Computed values

| Formula | Symmetry | Functional | Result |
|---|---|---|---|
| Nb2O2(Se2O5)(SeO3)2 | Pc | r²SCAN | theoretical density 4.26 g/cm3; energy above the convex hull of competing phases -21 meV/atom; atomization energy per atom 4.68 eV/atom |
| monoclinic Ni₃RuSi₄ | Pm, #6 | r²SCAN | theoretical density 6.56 g/cm3; energy above the convex hull of competing phases 7 meV/atom; atomization energy per atom 5.39 eV/atom; N(EF) 0.20 per eV per atom |